According to PBEsol ΔSCF on r2SCAN+rVV10 geometries, a surface In atom (bonded to 3 P, and to In of the adsorbate; level with the adsorbate-free surface's top heavy atom) beside reacted InMe3 (split into C2H6In (on In and P) and CH3 (on P)) on pristine InP(110) (surface coverage 0.68 nm⁻²) (remark: its lab check passed, but had no case like this; its calibration, in a metal, may not carry over; other products may be lower) has an In 3d5/2 core-level binding energy (CLBE, from the surface's pre-adsorption vacuum level, aligned to one measured peak) of 448.64 eV.